HISS predicts that one N atom replacing one O atom in a-InGaZnO<sub>4</sub> cooled at a rate of 270 K ps⁻¹ (O site, original bond lengths Ga–O 1.83 Å, Zn–O 2.02 Å, In–O 2.14 and 2.21 Å) (remark: a learned potential made the glass; not checked against measurements, and a related check on crystals missed; a single hole may be bound too weakly; one site in one model) has an effective correlation energy U of 0.11 eV.

HSE06 (relaxed in HSE06) gives self-trapped holes (peroxide, charge state +2) in amorphous Ga-Zn-O (Ga:Zn = 1:5) (within a few angstroms of a valence-band-edge oxygen atom, originally with zinc neighbors at 1.93, 2.01, 2.04 and 2.08 Å) (remark: a learned potential made the glass; not checked against measurements, and a related check on crystals missed; one site in one model) an effective correlation energy U of -0.58 eV.

TASK gives interstitial O near the interface of amorphous HfO2 on amorphous InGaZn4O7 (4.3 Å into the amorphous HfO2 from interface 1, bonded to 2 Hf + 1 O at charge +2, bonded to 3 Hf at charge -2) (remark: one site in one model; not converged with the cell's size; the same calculation in HSE06 missed its lab check) an effective correlation energy U_eff at charge state +1 of 1.12 eV, an effective correlation energy U_eff at charge state 0 of 1.15 eV and an effective correlation energy U_eff at charge state -1 of -0.85 eV.

HSE06 (relaxed in HSE06) predicts that N occupying the oxygen site in amorphous 2:3:1 In-Ga-Zn oxide (at an O site originally bonded to Ga at 1.86 Å, In at 2.05 Å, Ga at 2.23 Å) (remark: a learned potential made the glass; not checked against measurements, and a related check on crystals missed; one site in one model; may include the glass's own relaxation) has an effective correlation energy U of -0.54 eV.